First-principles data

Task: estimate the PET-OMAD-S (machine-learned potential) result for the Ga2AsSb(11-20) surface (#156) (4.2-Å-thick slab).
Answer: surface energy 0.45 J/m²

Task: estimate the PBEsol result for the AgCuIn2S4(100) surface (#82) (8.4-Å-thick slab).
Answer: surface energy 0.82 J/m²

Q: What does SevenNet-l3i5 (machine-learned potential) give for the alpha-CdSO4(100) surface (#31) (6.6-Å-thick slab)?
A: The surface energy is 0.31 J/m².

Task: estimate the PBE result for the (10-10) surface of Lu (P63/mmc) (12.2 Å film).
Answer: surface energy 1.06 J/m²

Q: What does PBE give for the PdNiSi2(010) surface (#26) (5.8-Å-thick slab) (remark: doubtful: it includes the strain energy of another functional's geometry)?
A: The surface energy is 1.68 J/m².

Task: estimate the PBE result for the beta1-Ni3Si(111) surface (10.1-Å-thick slab).
Answer: surface energy 1.89 J/m²

Q: What does LDA give for the (11-20) surface of TaNbN2 (P-6m2) (8.9 Å film) (remark: doubtful: it includes the strain energy of another functional's geometry)?
A: The surface energy is 3.63 J/m².

Q: What does CHGNet 0.3.0 (machine-learned potential) give for the 4H hexagonal Ag(10-10) surface (7.6-Å-thick slab)?
A: The surface energy is 0.52 J/m².
In the lab, Ag (Fm-3m) shows a mean surface energy of 1.14 J/m².